Calculated properties

The reaction Al(C2H5)* + F* + Zn(C2H5)2(g) → Al(C2H5)2* + ZnF(C2H5)(g) at a top Al atom (originally bonded to 5 F) on α-AlF3 (11-20) (1.39 nm² surface cell) was studied in ωB97M-V//r2SCAN+rVV10 (remark: not checked against measurements; a state may be metastable), where its reaction energy of ligand uptake equals 2.08 eV.